Computed values

Task: estimate the HSE06 result for the Ga-N pair (Ga_In–N_O) in bixbyite indium(III) oxide (#206) (charge +3, spin 1, on the In site with 6 O at a mean 2.19 Å, about C1 symmetry, nucleus: In with 5 O at 2.08 to 2.17 Å, 2.9 Å from the atom with the most spin) (remark: the ground state is unsure).
Answer: quadrupole coupling eQVzz/h of ¹¹⁵In 317 MHz, field-gradient asymmetry η 0.16, net spin on the atom (in its Voronoi cell) 0.009 electrons, net s spin on the atom (in its PAW sphere) -0.002 electrons, net p spin on the atom (in its PAW sphere) 0.001 electrons and net d spin on the atom (in its PAW sphere) 0.004 electrons